rhombohedral V3Ru4Zn (11-20) [R-3m] (6.3 Å slab) was studied in PET-OMat-S (machine-learned potential), where its E_surf equals 2.4 J/m2.
Within HSE06, rubidium-site potassium in vacancy-ordered double perovskite rubidium hexaiodopalladate (1/8 substitution) is found to have a computed largest spacing between adjacent energy levels near the Fermi level of 0.696 eV and a computed E_gap (HOMO-LUMO) of 0.696 eV.
tetragonal Cs2HgF4 (001) [I4/mmm] (14.2 Å slab) was studied in N12-SX, where its computed minimum direct band gap equals 5.047 eV.
The P_{Sb} defect in tetragonal Ga4N2AsSb [P-4m2] (substitution level 1/4) was studied in mBEEF (remark: doubtful: it includes the strain energy of another functional's geometry), where its substitution energy equals -1.2 eV.
Within mBEEF, a neutral B vacancy in MgB2GeO6 [R-3] (40-atom cell) is found to have a M_tot per cell of 3 μ_B and a maximum local spin moment of 0.755 μ_B.
orthorhombic MgIn3Sn2 [Cmmm] was studied in PBEsol, where its average DOS within approximately ±0.2 eV of the Fermi level equals 0.434 states/eV per atom.
Within r²SCAN, the Zr_{Cu} defect in 3R-cuprous aluminate (substitution level 1/16) is found to have a M_tot per cell of 3 μ_B.
Within r²SCAN, the Ce_{Ca} defect in orthorhombic calcium titanate (substitution level 1/8) (remark: doubtful) is found to have a M_tot per cell of 0.445 μ_B and a maximum local spin moment of 0.663 μ_B.
Within r²SCAN, the (100) surface of Ba3IrO7 [P4/mbm] (3.9 Å film) is found to have a computed E_g of 0.0 eV.
Al substituting for Ge in a sheet of GeSe (11.1% Al) was studied in r2SCAN+rVV10 (remark: doubtful), where its M_tot per cell equals 0.500 μ_B and its maximum local spin moment equals 0.033 μ_B.
Within r²SCAN, a neutral Si vacancy in TiFeSi [Pnma] (24-atom cell) is found to have an average DOS within approximately ±0.4 eV of the Fermi level of 0.654 states/eV per atom.
The P_{S} defect in trigonal ordered Sn0.6Ge0.4S0.4Se1.6 [P-3m1] (substitution level 1/6) was studied in HSE06+D3(BJ), where its substitution energy equals 2.5 eV.